wurtzite AlN (P63mc), Be on Al's site next to a vacancy of N, charge +1, spin 1/2, about Cs symmetry, nucleus: N with 4 Al at 1.84 to 1.91 Å, 1.84 Å from the atom with the most spin, mean of 2 alike
functional: r2SCAN on HSE06 geometries
¹⁴N nuclear quadrupole coupling constant: 0.35 MHz
local spin population from Voronoi analysis: 0.032 electrons